DFT-LDA run on Si3C2Ge [Imm2], -1.6% uniaxial strain along [100] finished: computed band-gap energy = 0.00 eV